## monoclinic Pt$_{2}$CrO$_{6}$ (P2$_{1}$/c, no. 14)
r²SCAN+U results
net spin moment: 0.2 μ_B/atom